DFT results

wurtzite GaN (space group P63mc, No. 186), boron-for-gallium substitution complexed with a lithium-for-gallium substitution, lowest-energy configuration for each charge state by DD-r2SCAN (remark: not checked against measurements) => transition level ε(2−/1−) measured from the VBM 1.68 eV, pressure coefficient of the (-1/-2) transition level relative to the valence band maximum -6 meV/GPa, ∂(E_CBM − ε(-1/-2))/∂P 43 meV/GPa
gas-phase reaction AlCl3(AsH3) → AlCl3 + AsH3 by a collision-limit estimate on ωB97M-V//PBE0-D3(BJ) (remark: not checked against measurements) => log₁₀ of the upper-bound high-pressure-limit rate coefficient in s⁻¹ at 200 °C 10.6, log₁₀ of the upper-bound high-pressure-limit rate coefficient in s⁻¹ at 300 °C 11.7, log₁₀ of the upper-bound high-pressure-limit rate coefficient in s⁻¹ at 400 °C 12.5
wurtzite ZnO (space group P63mc), N on O's site next to interstitial Zn, charge +1 by DFT-r2SCAN => Bader charge of one Zn atom 1.0 Å from the defect center 1.16 e, Bader charge of one Zn atom 1.9 Å from the defect center 1.15 e, Bader charge of one Zn atom 2.0 Å from the defect center 1.20 e, mean Bader charge on 3 O atoms at 2.5 Å from the defect centre -1.28 e, Bader charge of one Zn atom 2.6 Å from the defect center 1.23 e, Bader charge of one O atom 2.8 Å from the defect center -1.27 e
InGaZnO4 in a low-density amorphous state at 5.53 g/cm³, O atom (bonded to 2 In and 1 Zn; 3.57 Å from the defect) at interstitial H (charge -1; as a hydroxyl; nearest metals Ga at 2.4 Å, In at 2.6 Å, In at 2.7 Å, Ga at 2.7 Å and Ga at 2.9 Å) by HSE06 on r2SCAN geometries (remark: such values missed their lab check; a learned potential made the glass; metals trap two of the electrons, and in HSE06 such forms are almost never as stable as charge +1) => NQCC C_Q for ¹⁷O 3.10 MHz
gas-phase dissociation InMe(O2CH) → In(O2CH) + CH3 by CCSD(T)//ωB97X-D3(BJ) (remark: not checked against measurements) => D_0 0.67 eV
gas-phase electron-impact dissociative ionization e + AlH3(C2H4) → AlH2(C2H4)⁺ + H + 2e by ωB97M-V//ωB97X-D3(BJ) (remark: not checked against measurements) => thermodynamic threshold energy at 0 K 9.61 eV
ceria (CeO2) (space group Fm-3m, No. 225), fluorine-for-oxygen substitution by DD-RSH-CAM (remark: a further charge may be stable; this method missed its lab check) => highest thermodynamically stable charge state 1 e, lowest charge state that is stable 0.00 e
aqueous oxidation of the Si-H bond of Si(OSiH3)3-H (a cluster model of silicon's native oxide) by H2O2 with HF, microsolvated by 3 additional waters, 1 M etchant with its components preassociated, oxidation via a stepwise route by ωB97M-V/C-PCM//B3LYP-D4 (remark: this method missed its lab check) => ΔG‡ at 25 °C (maximum rise in G from the reactants or any prior minimum) 134.5 kJ/mol, log10 of the pseudo-first-order Eyring rate constant per bond in s⁻¹ at 25 °C and 1 mol/L preassociated etchant -10.8
single Mg atom on freestanding pristine monolayer TiS2 in the 1T phase, adatom at its binding site by r2SCAN+rVV10 (remark: the spin state depends on the k-mesh) => Hirshfeld magnetic moment of Mg 0.00 μ_B, total spin moment M_tot 0.98 μ_B
surface reaction COOH_ads → CO2_ads + H_ads on single-crystal Mo(110) by RPBE//rev-vdW-DF2 => transition-state energy relative to the adsorbed reactant 0.82 eV
the gas-phase dissociative ionization e⁻ + WHCl5 → WCl5⁺ + H + 2 e⁻ by ωB97M-V//ωB97X-D3(BJ) (remark: not checked against measurements) => thermodynamic threshold energy at 0 K 10.06 eV
cyclopentadiene adsorbed on Ni/Si-terminated NiSi(111) by rev-vdW-DF2 (remark: this method missed its lab check on binding energies) => harmonic Gibbs free energy of adsorption at 10 Pa and 200 °C -0.51 eV, harmonic Gibbs free energy of adsorption at 10 Pa and 300 °C -0.21 eV, harmonic Gibbs free energy of adsorption at 10 Pa and 400 °C 0.09 eV
gas-phase dissociative electron attachment e⁻ + SiH2(NCMe) → SiH(NCMe)⁻ + H, NCMe: acetonitrile by B2GP-PLYP-D3(BJ)//ωB97X-D3(BJ) (remark: not checked against measurements) => thermodynamic threshold energy at 0 K 1.97 eV
reaction C2F6(g) → 2 CF3(g), parent molecule: hexafluoroethane by r2SCAN-D4//ωB97X-D3(BJ) (remark: not checked against measurements) => D_0 3.79 eV
W(CO)6 adsorbed on α-quartz SiO2(0001) with 9.7 geminal silanols per nm², coverage 0.70 per nm², intact by r2SCAN+rVV10 (remark: this method missed its lab check) => adsorption energy, defined as E(adsorbate/surface) − E(surface) − E(free adsorbate) -0.61 eV
bixbyite In2O3 (space group Ia-3), C on In's site, C2-symmetric In site, charge +1, C relaxed off the site, like an interstitial beside a vacancy by DFT-PBEsol (remark: rough, as an atom is too loosely held to be harmonic) => minimum principal value of the onsite force-constant tensor Φii of the carbon atom 22.1 eV/Å², on-site force constant of C along the intermediate principal axis 54.5 eV/Å², on-site spring constant k_max of carbon in the direction of greatest stiffness 68.0 eV/Å²
dissociation of gas-phase CH2ClCH2Cl on electron capture into neutral H and a loose fragment complex of overall formula CH2ClCHCl⁻, parent molecule: 1,2-dichloroethane by CCSD(T)//ωB97X-D3(BJ) (remark: not checked against measurements) => thermodynamic threshold energy at 0 K 0.98 eV
4H-SiC (space group P63mc, No. 186), Ru_i diffusion, path: the lowest for long-range travel within one plane, charge 0 by DFT-PBEsol (remark: a rival form or path lies close; not checked against measurements) => minimum eigenvalue of ΔPij = Pij(saddle) − ⟨Pij(ground state)⟩, averaged over orientations, P being the elastic dipole tensor (positive for expansion) -8.6 eV, intermediate principal value of the saddle-point elastic dipole tensor relative to the orientation-averaged ground state (positive = expansive) 2.5 eV, largest principal value of the saddle-point elastic dipole tensor relative to the orientationally averaged ground-state dipole tensor (positive for lattice expansion) 23.4 eV
t-phase (P42/nmc) ZrO2 with Si dopants on 6.25% of cation sites and non-charge-compensating vacancies on 1.56% of O sites, zero pressure, one Zr30Si2O63 SQS by HSE06 on r2SCAN+rVV10 geometries (remark: the same calculation in r2SCAN+rVV10 missed its lab check) => energy relative to the polar o-phase (Pca2_1) -29.1 meV per formula unit
gaseous WCl5(NCMe)⁺, cation of: (acetonitrile)pentachlorotungsten by ωB97M-V//ωB97X-D3(BJ) => 2S+1 (ground state) 1
clean Si(001)-(2×1) surface, εxx = εyy = +1.5%, reaction S (adatom) + Si (top layer) → S (top layer) + Si (adatom) (an adatom's exchange into the top layer), 2.44 nm² slab cell by rev-vdW-DF2//r2SCAN+rVV10 (remark: not checked against measurements; a bare dimer is flat rather than buckled in some state; a higher saddle may lie on the way; a structure isn't fully relaxed; its electronic state is in doubt; on this stretched face a flat dimer may be lower; the path was followed in a higher electronic state) => energy barrier 1.57 eV, energy barrier of the reverse step 0.63 eV
cubic Cu (space group Fm-3m, No. 225), freestanding (111) thin film (t = 1.24 nm), 6 layers of atoms, upper face decorated with ordered nitrogen adatoms at an areal density of 9 nm⁻² by RPBE on rescaled r2SCAN geometries => maximum atomic magnetic moment 0.00 μ_B
gas-phase reaction SiF3 → SiF2 + F by a collision-limit estimate on CCSD(T)//PBE0-D3(BJ) (remark: not checked against measurements) => log₁₀ of the upper-bound high-pressure-limit rate coefficient in s⁻¹ at 200 °C -31.2, log₁₀ of the upper-bound high-pressure-limit rate coefficient in s⁻¹ at 300 °C -22.8, log₁₀ of the upper-bound high-pressure-limit rate coefficient in s⁻¹ at 400 °C -16.9
tetragonal (P42/nmc) ZrO2 with uncompensated vacancies on 1.56% of the O sites, clamped to the polar phase's (001) plane at +2% biaxial strain, in its own lowest orientation, Zr32O63 cell by r2SCAN+rVV10 (remark: the tetragonal cell is distorted, and is tetragonal only on average) => average Bader charge of Zr 2.64 e, average Bader charge of O -1.34 e